Computed values

Formula  System  Method  Remark  Quadrupole coupling C_Q of ¹⁷O [MHz]
a-InGaZnO4 cooled at a rate of 3 × 10¹² K/s  O atom (bonded to 1 In and 2 Ga; 3.22 Å from the defect) at an O vacancy (charge 0; the missing O was bonded to 2 In and 1 Zn; nearest metals Zn at 1.6 Å, In at 1.9 Å, In at 1.9 Å, Ga at 3.3 Å and Zn at 3.6 Å)  HSE06 on r²SCAN geometries  such values missed their lab check; a learned potential made the glass  5.55